Calculated properties

r2SCAN+rVV10 gives pyrrole adsorbed on a free monolayer of MoS2 (coverage 0.72 per nm², intact) a shortest adsorbate-surface N(ads)···S(surf) contact (non-bonded) of 3.22 Å.